At the DFT (r2SCAN) level, an O atom (bonded to 1 In, 1 Ga and 1 Zn at 1.87 to 2.14 Å) in a-InGaZnO4 (low density, 4.75 g/cc) (pristine structure from quench run 3) (remark: such values missed their lab check; a learned potential made the glass) shows a quadrupole coupling C_Q of ¹⁷O of 4.91 MHz and a field-gradient asymmetry η of 0.53.